Calculated properties

| Formula | Symmetry | System | Method | Average distance between the defect Al atom and 4 neighboring O atoms [Å] |
|---|---|---|---|---|
| alpha-quartz SiO2 | P3221 | Al substituting for Si adjacent to Ge substituting for Si, charge state -1, C1 symmetry | RPBE at r2SCAN's lattice | 1.748 |
| hexagonal La2O3 | P-3m1 | Al substituting for La, charge 0, C3 but nearly C3v symmetry | PBEsol at r2SCAN's lattice | 1.811 |
| ZnGaInO4 | P2/m | Al substituting for Zn, row-type Ga/Zn arrangement, net charge: +1, defect symmetry: Cs | HSE06 at r2SCAN's lattice | 1.814 |